{"compound": "TlPbCuAs2S5", "space_group": "P-1, No. 2", "method": "r²SCAN+rVV10", "volume [Å³/atom]": 23.0}